Computed values

Compound & Method & Volume added by the dopant [Å³] & Energy left once the dopant is taken out [eV] & Volume change left once the dopant is taken out, in size [Å³] \\
\hline
gallium dopant replacing silicon at site 1 of atomic plane 3 (coordinated by 4 Si) at the interface between silicon and amorphous Ti$_{0.50}$Si$_{0.50}$, sample 17 & r²SCAN & -0.212 & 0.00072 & 0.31 \\
sample 11 of the a-Ti$_{0.50}$(Si,Ge)0.50/Si$_{0.5}$Ge$_{0.5}$ contact stack with Ga in place of Ge in the film (site 11, coordination shell of 5 Ti, 2 Ge and 1 Si) & r²SCAN & -2.70 & -0.00045 & 0.54 \\
In for Si in plane 3 (site 4, with 4 Si as neighbours) at a contact of amorphous Ti0.50Si0.50 on Si, sample 3 & r²SCAN & 10.5 & 0.0024 & 0.17 \\
Se substituting for Si in the amorphous Ti$_{0.50}$(Si,Ge)0.50 contact film on Si$_{0.5}$Ge$_{0.5}$ (site 19 with 7 Ti, 1 Ge and 1 Si neighbors, wide sample 2) & r²SCAN & 3.72 & 0.00037 & 0.057 \\
In for Ge in plane 1 (site 3, with 4 Ge as neighbours) at a contact of amorphous Ti0.50Ge0.50 on Ge, sample 4 & r²SCAN & 6.89 & 0.00050 & 0.10 \\
Se dopant occupying Si site 6 in the amorphous Ti$_{0.50}$Si$_{0.50}$ contact film on Si (wide sample 3, neighboring atoms: 7 Ti and 2 Si) & r²SCAN & 7.21 & 0.00076 & 0.16 \\
As-doped a-Ti$_{0.50}$(Si,Ge)0.50/Si$_{0.5}$Ge$_{0.5}$ contact sample 12 (dopant on Si site 1, plane 1, coordination: 2 Ge + 2 Si) & r²SCAN & 2.50 & 0.00084 & 0.14 \\
substitutional tin impurity at the amorphous-Hf$_{0.50}$Si$_{0.50}$-on-Si contact (sample 3, atomic plane 2, Si site 2, first shell of 1 Hf and 4 Si) & r²SCAN & 10.1 & 0.00013 & 0.12 \\
interstitial Sb in the amorphous film of an a-Ti$_{0.50}$Ge$_{0.50}$/Ge contact (site 1, 3 Ti and 5 Ge neighbors, sample 1) & r²SCAN & 7.46 & 8e-05 & 0.24 \\
arsenic dopant replacing silicon at site 1 of atomic plane 2 (coordinated by 4 Si) at the interface between silicon and amorphous Ni$_{0.50}$Si$_{0.50}$, sample 3 & r²SCAN & 2.15 & 0.00084 & 0.14 \\
S for Ge in the film (site 6, with 3 Ti and 4 Ge as neighbours) at a contact of amorphous Ti0.50(Si,Ge)0.50 on Si0.5Ge0.5, sample 1 & r²SCAN & 3.70 & 0.0028 & 0.78 \\
In for Si in plane 3 (site 1, with 2 Ge and 2 Si as neighbours) at a contact of amorphous Ti0.62(Si,Ge)0.38 on Si0.5Ge0.5, sample 1 & r²SCAN & 8.12 & 0.00056 & 0.10 \\
Sb for Si in the film (site 4, with 7 Ti and 3 Si as neighbours) at a contact of amorphous Ti0.50Si0.50 on Si, sample 3 & r²SCAN & 8.54 & 0.00060 & 0.19 \\
gallium dopant replacing silicon at site 1 of atomic plane 4 (coordinated by 4 Si) at the interface between silicon and amorphous Zr$_{0.50}$Si$_{0.50}$, sample 1 & r²SCAN & -0.0458 & -0.00032 & 0.15 \\
Al_Si in the film at the a-Ti$_{0.50}$Si$_{0.50}$/Si interface (sample 9, site 5, neighbors: 7 Ti, 1 Si) & r²SCAN & 2.45 & 0.00022 & 0.023 \\
Sn dopant occupying Si site 10 in the amorphous Ti$_{0.50}$Si$_{0.50}$ contact film on Si (wide sample 10, neighboring atoms: 4 Ti and 3 Si) & r²SCAN & 8.45 & 0.00048 & 0.40 \\
Sb substituting for Ge in plane 4 (site 3, 1 Ge and 3 Si neighbors) at the a-Ti$_{0.50}$(Si,Ge)0.50/Si$_{0.5}$Ge$_{0.5}$ interface, sample 4 & r²SCAN & 9.27 & 0.00013 & 0.97 \\
arsenic dopant replacing silicon at site 3 of atomic plane 3 (coordinated by 4 Si) at the interface between silicon and amorphous Y$_{0.33}$Si$_{0.67}$, sample 4 & r²SCAN & 5.58 & 0.00070 & 0.56 \\
boron dopant replacing silicon at site 1 of atomic plane 4 (coordinated by 4 Si) at the interface between silicon and amorphous Co$_{0.50}$Si$_{0.50}$, sample 3 & r²SCAN & -10.4 & -0.021 & 0.77 \\
P for Ge in the film (site 6, with 7 Ti, 1 Ge and 1 Si as neighbours) at a contact of amorphous Ti0.50(Si,Ge)0.50 on Si0.5Ge0.5, sample 4 & r²SCAN & 0.234 & 0.00086 & 0.19 \\
arsenic dopant replacing silicon at site 4 of atomic plane 4 (coordinated by 4 Si) at the interface between silicon and amorphous Ti$_{0.50}$Si$_{0.50}$, sample 9 & r²SCAN & 4.44 & 0.00039 & 0.084 \\
S-on-Si defect in atomic layer 4 (site 8, next to 4 Si atoms) of the Si/amorphous Ti$_{0.50}$Si$_{0.50}$ junction, wide sample 7 & r²SCAN & 1.15 & 0.0028 & 0.061 \\